Calculated properties

V10Mn in C2/m, (001) surface, 4.9 Å film | r2SCAN+rVV10 (remark: doubtful) | density of states within about 0.2 eV of the Fermi level: 0.785 states/eV per atom | spin polarisation near the Fermi level: -10.40 % | largest spin moment on one atom: 2.197 μB
LiSr2CuO4 in P4/mmm, #123, Mg(Li) defect, 1-in-4 replacement | r2SCAN (remark: doubtful: the moment doesn't fit the electron count, so bands are partly filled on this k-mesh) | theoretical gap between filled and empty levels: 0.000 eV
HoH3O3 in P63/m | PBEsol | largest spin moment on one atom: 3.902 μB
(1 0 0)-oriented Fe5Ga surface in Cmmm, #65, 3.9 Å thick | HSE12 | theoretical band gap: 0.00 eV
BaSr3Po4 in Pm-3m, #221 | HSE06 | shear modulus (Hill average): 18.05 GPa | Young's modulus (Hill average): 45.19 GPa | energy of mixing from BaPo and SrPo in the Fm-3m structure: 15.28 meV/atom | Poisson's ratio (Hill average): 0.252 | longitudinal speed of sound in a polycrystal: 2.972 km/s | transverse speed of sound in a polycrystal: 1.712 km/s
BaPbHf2O6 in Amm2, In substituting for Hf, 1 in 6 | r2SCAN+rVV10 | theoretical widest gap near the Fermi level: 4.282 eV | theoretical gap between filled and empty levels: 0.000 eV
IrO2 in P42/mnm, (101) surface, 5.2 Å film | r2SCAN+D3(BJ) | surface energy: 2.15 J/m2
MoMn2B4 in Immm | HSE06 | density of states within about 0.2 eV of the Fermi level: 0.242 states/eV per atom | spin polarisation near the Fermi level: 6.60 % | largest spin moment on one atom: 2.769 μB
HgTe in P3221, Bi substituting for Hg, 1 in 12 | r2SCAN | lattice constant a: 4.548 Å | lattice constant c: 10.73 Å | mean distance from the doped site to its 2 nearest neighbours: 3.101 Å | change in volume per atom: -0.509 %
Cs2AgAs in Cmcm, #63, neutral V(As) defect, calculated in a cell of 32 atoms | r2SCAN | mean outward shift of the defect site's first shell of neighbours: -0.084 Å | largest shift of a host atom: 0.267 Å
InSb2O4Cl in P4/mmm | rMS-RPBEl | median energy of the optical transitions: 6.079 eV
Zr3ScCo8Al4 in Pm-3m, #221 | MACE-MPA-0 (machine-learned potential) | shear modulus (Hill average): 65.00 GPa | Young's modulus (Hill average): 171.6 GPa | elastic constant C11: 220.7 GPa | elastic constant C12: 128.0 GPa | elastic constant C44: 81.56 GPa | highest zone-centre vibration of the computed cell: 302.6 cm⁻¹
Al5As2Sb3 in Cm, #8 | HSE06 | energy of formation: -0.40 eV/atom
(0 1 0)-oriented TiRu6Si5 surface in Cmmm, #65, 18.7 Å thick | vdW-DF3-opt1 | work function: 5.13 eV
Cs2HgF6 in Fm-3m, #225, neutral Cs(i) defect, calculated in a cell of 36 atoms | r2SCAN | density of states within about 0.4 eV of the Fermi level: 0.554 states/eV per atom
(11-20)-oriented Rb4BeP2 surface in R-3m, #166, 14.4 Å thick | PBEsol | theoretical smallest direct gap: 0.518 eV